Computed values

Within one-shot HSE06 on r²SCAN+rVV10 orbitals and geometries, a free-standing (101) film of 6 cation layers cut from anatase (I41/amd) TiO2 (2×1 cell, bare, doped with 2 Ga for Ti and 1 O vacancy per 39 Å² cell, dopants in the middle layers) (remark: not checked against measurements; the k-mesh can miss a band edge) is found to have a depth of the valence band maximum below the higher of the two surface vacuum levels of 8.44 eV and a surface ionization potential on the side where the vacuum level lies lower of 8.38 eV. Within HSE06 on r²SCAN+rVV10 geometries, a free-standing (110) slab of tetragonal (P42/nmc) ZrO2 with 2 cation layers (indexed using lattice constants 3.6 × 3.6 × 5.2 Å, uncoated, variable-cell relaxation in plane, as-cut area basis) (remark: not checked against measurements; the film left that phase as it relaxed, and what it became depends on the search; the k-mesh can miss a band edge) is found to have an ionisation potential averaged over the two faces of 9.36 eV, an Eea averaged over the two sides of 3.14 eV and a computed VBM–CBM gap (counting any surface states) of 6.22 eV. Within one-shot HSE06 on r²SCAN+rVV10 orbitals and geometries, a freestanding HfO2 membrane with (001) faces and 6 cation layers, derived from the monoclinic P21/c polymorph (bare 2×1 supercell of 53 Å² with 2 In substituting for Hf and 1 O vacancy, dopants in cation layer 2 from the surface) (remark: not checked against measurements; the k-mesh can miss a band edge) is found to have an E_vac − E_VBM at the surface closest to the dopants of 8.15 eV, an ionization energy I of the face farther from the dopants of 7.78 eV, an EEA at the dopant-side face of 4.05 eV, an EA (far face) of 3.67 eV and a computed VBM–CBM gap (counting any surface states) of 4.10 eV. a Pca2_1 HfO2 (101) slab in vacuum (8 cation layers) (polar axis [001], H2O-covered surfaces (3 H2O/36 Å² each)) was studied in one-shot HSE06 on r²SCAN+rVV10 orbitals and geometries (remark: not checked against measurements; it may have no barrier to the lower form; sensitive to the arrangement of H; only metastable; the k-mesh can miss a band edge), where its ionization energy at the positive polar face equals 4.82 eV and its computed VBM–CBM gap (counting any surface states) equals 4.15 eV. a Pca2_1 ZrO2 (001) slab in vacuum (6 cation layers) (polar direction c, 1×2 lateral cell, positive face capped with 2 OH⁻ and negative face with 2 H⁺, 2 Nd atoms on the Zr sublattice and 1 vacant O site per 53 Å² cell, dopants confined to the outermost cation layer of the negative-polarity face) was studied in r²SCAN+rVV10 (remark: not checked against measurements; sensitive to the arrangement of H; the k-mesh can miss a band edge; 4f levels left out), where its ionization energy at the positive polar face equals 6.70 eV, its ionisation energy at the polarisation's negative face equals 5.96 eV, its EA of the positively polarized surface equals 2.65 eV, its depth of the conduction band minimum below the vacuum level of the negative polar face equals 1.91 eV and its computed VBM–CBM gap (counting any surface states) equals 4.04 eV. a vacuum-separated HfO2 (001) slab containing 6 cation planes and constructed from the antipolar orthorhombic structure (space group Pbca) (Miller indices based on a 10.0 × 5.2 × 5.0 Å unit cell, unpassivated, 2 Gd_Hf + 1 V_O per 52 Å² cell, Gd in the first subsurface cation layer) was studied in r²SCAN+rVV10 (remark: not checked against measurements; includes a move of the O vacancy to the surface; the k-mesh can miss a band edge; 4f levels left out), where its E_vac − E_VBM at the surface closest to the dopants equals 7.04 eV, its ionization energy I of the face farther from the dopants equals 7.03 eV, its EEA at the dopant-side face equals 3.48 eV, its EA (far face) equals 3.47 eV and its computed VBM–CBM gap (counting any surface states) equals 3.56 eV. Within r²SCAN+rVV10, a free-standing (001) film of 6 cation layers cut from polar orthorhombic (Pca21) HfO2 (polar axis c, 1×2 cell, with 2 × (OH⁻ added on the positive face and H⁺ added on the negative face), doped with 1 Al for Hf and 1 F for O per 52 Å² cell, dopants in the middle layers) (remark: not checked against measurements; sensitive to the arrangement of H; the k-mesh can miss a band edge) is found to have an ionisation energy at the polarisation's negative face of 7.39 eV, an EA of the positively polarized surface of 2.39 eV and a depth of the conduction band minimum below the vacuum level of the negative polar face of 2.97 eV. Within one-shot HSE06 on r²SCAN+rVV10 orbitals and geometries, a Pca2_1 ZrO2 (100) slab in vacuum (6 cation layers) (polarization along c, 1×2 in-plane cell, no adsorbates, 1 Ce-for-Zr substitutions per 51 Å² cell, dopants one cation layer below the surface) (remark: not checked against measurements; the k-mesh can miss a band edge) is found to have an E_vac − E_VBM at the surface closest to the dopants of 8.29 eV, an ionization energy I of the face farther from the dopants of 8.34 eV, an EEA at the dopant-side face of 3.59 eV, an EA (far face) of 3.64 eV and a computed VBM–CBM gap (counting any surface states) of 4.70 eV. Within r²SCAN+rVV10, a free-standing (101) slab of tetragonal (P42/nmc) ZrO2 with 6 cation layers (3.6 × 3.6 × 5.2 Å indexing cell, p(1×2), bare, 2 Al_Zr with 1 V_O per 91 Å² cell, dopants in the sub-surface cation layer) (remark: not checked against measurements; includes a move of the O vacancy to the surface; the k-mesh can miss a band edge) is found to have an E_vac − E_VBM at the surface closest to the dopants of 6.79 eV, an ionization energy I of the face farther from the dopants of 7.31 eV, an EEA at the dopant-side face of 2.32 eV, an EA (far face) of 2.85 eV and a computed VBM–CBM gap (counting any surface states) of 4.46 eV. Within r²SCAN+rVV10, a freestanding ZrO2 membrane with (-111) faces and 6 cation layers, derived from the monoclinic P21/c polymorph (without passivation, 1 Sn_Zr per 44 Å² cell, dopants in the top cation layer) (remark: not checked against measurements; the k-mesh can miss a band edge) is found to have an E_vac − E_VBM at the surface closest to the dopants of 6.91 eV, an ionization energy I of the face farther from the dopants of 6.85 eV, an EEA at the dopant-side face of 3.27 eV, an EA (far face) of 3.21 eV and a computed VBM–CBM gap (counting any surface states) of 3.64 eV. a Pca2_1 Hf0.5Zr0.5O2 (001) slab in vacuum (6 cation layers) (polar axis c, Hf and Zr in alternating planes, 1×2 cell, with 2 OH⁻ on the positive face and 2 H⁺ on the negative face, doped with 1 Be for Hf and 1 O vacancy per 53 Å² cell, dopants in the middle layers) was studied in r²SCAN+rVV10 (remark: not checked against measurements; the doped film is only metastable; sensitive to the arrangement of H; the k-mesh can miss a band edge), where its ionization energy at the positive polar face equals 7.12 eV, its ionisation energy at the polarisation's negative face equals 5.40 eV, its EA of the positively polarized surface equals 3.41 eV, its depth of the conduction band minimum below the vacuum level of the negative polar face equals 1.68 eV and its computed VBM–CBM gap (counting any surface states) equals 3.72 eV. a free-standing rutile (P42/mnm) GeO2(101) slab with 6 cation layers (2×1 surface cell, 46 Å², top and bottom faces each with 1 substitutions of 2 F for one O) was studied in one-shot HSE06 on r²SCAN+rVV10 orbitals and geometries (remark: this method missed its lab check; the k-mesh can miss a band edge), where its ionisation energy I from bulk Ev (mean of top and bottom faces) equals 10.17 eV. Within r²SCAN+rVV10, a Pca2_1 ZrO2 (111) slab in vacuum (6 cation layers) (polar axis [001], (1×2) slab, 2 OH⁻/H⁺ adsorbed on the positive/negative faces and 1 Zr-site Si per 92 Å² cell, dopants in the first cation layer of the positively polarized face) (remark: not checked against measurements; includes a lasting rearrangement of the host; sensitive to the arrangement of H; the k-mesh can miss a band edge) is found to have an ionization energy at the positive polar face of 6.37 eV, an ionisation energy at the polarisation's negative face of 6.31 eV, an EA of the positively polarized surface of 2.60 eV, a depth of the conduction band minimum below the vacuum level of the negative polar face of 2.53 eV and a computed VBM–CBM gap (counting any surface states) of 3.78 eV. a free-standing (001) film of 6 cation layers cut from polar orthorhombic (Pca21) ZrO2 (polar axis c, 1×2 cell, with 2 × (OH⁻ added on the positive face and H⁺ added on the negative face), doped with 2 Sc for Zr and 1 O vacancy per 53 Å² cell, dopants in the outermost cation layer at the polarization's positive face) was studied in r²SCAN+rVV10 (remark: not checked against measurements; includes a lasting rearrangement of the host; sensitive to the arrangement of H; the k-mesh can miss a band edge), where its ionization energy at the positive polar face equals 6.75 eV, its ionisation energy at the polarisation's negative face equals 5.70 eV, its EA of the positively polarized surface equals 2.77 eV, its depth of the conduction band minimum below the vacuum level of the negative polar face equals 1.72 eV and its computed VBM–CBM gap (counting any surface states) equals 3.98 eV. free-standing rs-MgO(100) (bulk space group Fm-3m, thickness of 7 cation layers) (3×3 lateral cell (79 Å²), no adsorbates, 1 substitutional Be at Mg sites, dopants in cation layer 1 from the surface) was studied in r²SCAN+rVV10 (remark: not checked against measurements; the k-mesh can miss a band edge), where its E_vac − E_VBM at the surface closest to the dopants equals 5.21 eV, its ionization energy I of the face farther from the dopants equals 4.94 eV, its EEA at the dopant-side face equals 1.46 eV, its EA (far face) equals 1.19 eV and its computed VBM–CBM gap (counting any surface states) equals 3.75 eV. Within one-shot HSE06 on r²SCAN+rVV10 orbitals and geometries, a free-standing (101) slab of tetragonal (P42/nmc) Hf0.5Zr0.5O2 with 6 cation layers (Miller indices for a 3.6 × 3.6 × 5.2 Å cell, alternating Hf and Zr planes, unpassivated, 2 Sm_Hf + 1 V_O per 45 Å² cell, dopants in the surface cation layer) (remark: not checked against measurements; the doped film is only metastable; the k-mesh can miss a band edge; 4f levels left out) is found to have an E_vac − E_VBM at the surface closest to the dopants of 7.65 eV, an ionization energy I of the face farther from the dopants of 7.87 eV, an EEA at the dopant-side face of 2.04 eV, an EA (far face) of 2.26 eV and a computed VBM–CBM gap (counting any surface states) of 5.62 eV. a substrate-free film of 6 cation layers cut parallel to (10-10) from a wurtzite-type AlN crystal (P63mc) (bare 3×2 supercell of 92 Å² with 1 Ga substituting for Al, dopants in cation layer 2 from the surface) was studied in r²SCAN+rVV10 (remark: not checked against measurements; the k-mesh can miss a band edge), where its E_vac − E_VBM at the surface closest to the dopants equals 5.84 eV, its ionization energy I of the face farther from the dopants equals 5.84 eV, its EEA at the dopant-side face equals 2.65 eV, its EA (far face) equals 2.65 eV and its computed VBM–CBM gap (counting any surface states) equals 3.19 eV. free-standing rs-AlN(110) (bulk space group Fm-3m, thickness of 10 cation layers) ((2×2) cell, 2 H2O(ads)/46 Å² on each side) was studied in one-shot HSE06 on r²SCAN+rVV10 orbitals and geometries (remark: not checked against measurements; sensitive to the arrangement of H; the k-mesh can miss a band edge), where its ionisation potential averaged over the two faces equals 4.48 eV, its Eea averaged over the two sides equals 1.12 eV and its computed VBM–CBM gap (counting any surface states) equals 3.36 eV. Within one-shot HSE06 on r²SCAN+rVV10 orbitals and geometries, a Pca2_1 ZrO2 (111) slab in vacuum (6 cation layers) (polar c axis, 1 OH⁻ and 1 H⁺ on the positive and negative faces respectively, doping 2 Y_Zr and 1 O vacancy per 46 Å², dopants in the slab center) (remark: not checked against measurements; sensitive to the arrangement of H; the k-mesh can miss a band edge) is found to have an ionization energy at the positive polar face of 7.30 eV, an ionisation energy at the polarisation's negative face of 6.26 eV, an EA of the positively polarized surface of 2.38 eV, a depth of the conduction band minimum below the vacuum level of the negative polar face of 1.34 eV and a computed VBM–CBM gap (counting any surface states) of 4.92 eV. a freestanding ZrO2 membrane with (111) faces and 6 cation layers, derived from the monoclinic P21/c polymorph (bare film, 1 Zr replaced by La with 1 H at interstitial sites per 49 Å², dopants in the first cation layer) was studied in r²SCAN+rVV10 (remark: not checked against measurements; the k-mesh can miss a band edge), where its E_vac − E_VBM at the surface closest to the dopants equals 6.14 eV, its ionization energy I of the face farther from the dopants equals 7.11 eV, its EEA at the dopant-side face equals 1.94 eV, its EA (far face) equals 2.91 eV and its computed VBM–CBM gap (counting any surface states) equals 4.20 eV. Within one-shot HSE06 on r²SCAN+rVV10 orbitals and geometries, a free-standing (-111) film of 6 cation layers cut from monoclinic (P21/c) ZrO2 (bare, doped with 1 Ca for Zr and 1 O vacancy per 44 Å² cell, dopants in the middle layers) (remark: not checked against measurements; the k-mesh can miss a band edge) is found to have a depth of the valence band maximum below the higher of the two surface vacuum levels of 7.61 eV, a surface ionization potential on the side where the vacuum level lies lower of 7.52 eV, an electron affinity of the surface with the higher vacuum level of 2.89 eV, an EA (lower-vacuum-level face) of 2.81 eV and a computed VBM–CBM gap (counting any surface states) of 4.71 eV. a vacuum-separated Hf0.5Zr0.5O2 (211) slab containing 5 cation planes and constructed from the antipolar orthorhombic structure (space group Pbca) (orientation referred to a 10.0 Å × 5.2 Å × 5.1 Å cell, cation planes alternately Hf and Zr, 4 surface O replaced 1:1 with NH per 90 Å² on each face) was studied in r²SCAN+rVV10 (remark: not checked against measurements; sensitive to the arrangement of H; the k-mesh can miss a band edge), where its depth of the valence band maximum below the higher of the two surface vacuum levels equals 5.82 eV, its surface ionization potential on the side where the vacuum level lies lower equals 5.78 eV, its electron affinity of the surface with the higher vacuum level equals 2.09 eV, its EA (lower-vacuum-level face) equals 2.05 eV and its computed VBM–CBM gap (counting any surface states) equals 3.73 eV. a suspended 6-cation-layer-thick TiO2 membrane cut parallel to the (101) plane of anatase (I41/amd) ((2×1) surface supercell, unpassivated, 2 Dy_Ti + 1 V_O per 39 Å², dopants in the central layers) was studied in one-shot HSE06 on r²SCAN+rVV10 orbitals and geometries (remark: not checked against measurements; the k-mesh can miss a band edge; 4f levels left out), where its depth of the valence band maximum below the higher of the two surface vacuum levels equals 8.40 eV and its surface ionization potential on the side where the vacuum level lies lower equals 8.21 eV. Within one-shot HSE06 on r²SCAN+rVV10 orbitals and geometries, a free-standing (101) slab of tetragonal (P42/nmc) Hf0.5Zr0.5O2 with 6 cation layers (indexed on a 3.6 × 3.6 × 5.2 Å cell, Hf and Zr in alternate planes, with 2 H2O taken up on each face, doped with 1 Sr for Hf and 1 O vacancy per 45 Å² cell, dopants in the second cation layer at the face with the higher vacuum level before doping) (remark: not checked against measurements; includes a lasting rearrangement of the host; sensitive to the arrangement of H; the k-mesh can miss a band edge) is found to have an ionization energy of the face with the higher pre-doping vacuum level of 6.48 eV, an IP at the lower-vacuum-level face (pre-doping) of 7.72 eV, an EA on the side with the higher vacuum level before dopant incorporation of 0.88 eV, a χ, face with the lower vacuum level pre-doping of 2.12 eV and a computed VBM–CBM gap (counting any surface states) of 5.60 eV. Within r²SCAN+rVV10, a freestanding Hf0.5Zr0.5O2 membrane with (001) faces and 6 cation layers, derived from the monoclinic P21/c polymorph (Hf/Zr alternating planes, 2×1 cell, bare surfaces, 2 Lu_Hf and 1 V_O per 53 Å² cell, dopants in the surface cation layer of the face whose vacuum level was lower before doping) (remark: not checked against measurements; the k-mesh can miss a band edge; 4f levels left out) is found to have an ionization energy of the face with the higher pre-doping vacuum level of 7.76 eV, an IP at the lower-vacuum-level face (pre-doping) of 6.88 eV, an EA on the side with the higher vacuum level before dopant incorporation of 3.76 eV, a χ, face with the lower vacuum level pre-doping of 2.88 eV and a computed VBM–CBM gap (counting any surface states) of 4.00 eV. a suspended 6-cation-layer-thick TiO2 membrane cut parallel to the (101) plane of anatase (I41/amd) ((2×1) surface supercell, unpassivated, 1 Ba_Ti + 1 V_O per 39 Å², dopants in the central layers) was studied in one-shot HSE06 on r²SCAN+rVV10 orbitals and geometries (remark: not checked against measurements; the k-mesh can miss a band edge), where its depth of the valence band maximum below the higher of the two surface vacuum levels equals 8.42 eV and its surface ionization potential on the side where the vacuum level lies lower equals 8.01 eV. a free-standing (100) film of 6 cation layers cut from body-centred tetragonal (P42/mnm) ZnO (Miller indices referred to a 5.5 × 5.5 × 3.3 Å cell, 2×1 surface cell, 2 HF adsorbed per 36 Å² cell on each surface) was studied in one-shot HSE06 on r²SCAN+rVV10 orbitals and geometries (remark: this method missed its lab check; sensitive to the arrangement of H; the k-mesh can miss a band edge), where its ionisation energy I from bulk Ev (mean of top and bottom faces) equals 8.18 eV. a freestanding ZrO2 membrane with (001) faces and 6 cation layers, derived from the monoclinic P21/c polymorph (bare 2×1 supercell of 54 Å² with 1 Ba substituting for Zr and 1 O vacancy, dopants in cation layer 2 from the surface) was studied in r²SCAN+rVV10 (remark: not checked against measurements; includes a lasting rearrangement of the host; the k-mesh can miss a band edge), where its E_vac − E_VBM at the surface closest to the dopants equals 7.59 eV, its ionization energy I of the face farther from the dopants equals 8.11 eV, its EEA at the dopant-side face equals 3.32 eV, its EA (far face) equals 3.83 eV and its computed VBM–CBM gap (counting any surface states) equals 4.27 eV. Within one-shot HSE06 on r²SCAN+rVV10 orbitals and geometries, a freestanding ZrO2 membrane with (-111) faces and 6 cation layers, derived from the monoclinic P21/c polymorph (Be-doped in the top cation layer, 1 Be on Zr sites and 1 oxygen vacancy per 44 Å², unpassivated) (remark: not checked against measurements; the k-mesh can miss a band edge) is found to have an E_vac − E_VBM at the surface closest to the dopants of 7.80 eV, an ionization energy I of the face farther from the dopants of 7.54 eV, an EEA at the dopant-side face of 2.76 eV, an EA (far face) of 2.50 eV and a computed VBM–CBM gap (counting any surface states) of 5.04 eV. a free-standing rutile (P42/mnm) SnO2(110) slab with 6 cation layers (1 Ti_Sn in a bare 2×1 cell of 43 Å², dopants in the innermost layers) was studied in r²SCAN+rVV10 (remark: not checked against measurements; the k-mesh can miss a band edge), where its depth of the valence band maximum below the higher of the two surface vacuum levels equals 7.80 eV, its surface ionization potential on the side where the vacuum level lies lower equals 7.69 eV, its electron affinity of the surface with the higher vacuum level equals 6.40 eV, its EA (lower-vacuum-level face) equals 6.29 eV and its computed VBM–CBM gap (counting any surface states) equals 1.40 eV. a Pca2_1 ZrO2 (111) slab in vacuum (6 cation layers) (polar axis c, with 1 × (OH⁻ added on the positive face and H⁺ added on the negative face), doped with 1 Ti for Zr per 46 Å² cell, dopants in the middle layers) was studied in r²SCAN+rVV10 (remark: not checked against measurements; sensitive to the arrangement of H; the k-mesh can miss a band edge), where its ionization energy at the positive polar face equals 6.54 eV, its ionisation energy at the polarisation's negative face equals 6.09 eV, its EA of the positively polarized surface equals 3.44 eV, its depth of the conduction band minimum below the vacuum level of the negative polar face equals 2.99 eV and its computed VBM–CBM gap (counting any surface states) equals 3.10 eV. Within r²SCAN+rVV10, a freestanding (111)-oriented cubic fluorite CeO2 (Fm-3m) film 5 cation layers thick (3 substitutional (NH)_O per 51 Å² of each surface) (remark: not checked against measurements; sensitive to the arrangement of H; the k-mesh can miss a band edge) is found to have an ionisation potential averaged over the two faces of 5.18 eV, an Eea averaged over the two sides of 3.57 eV and a computed VBM–CBM gap (counting any surface states) of 1.61 eV.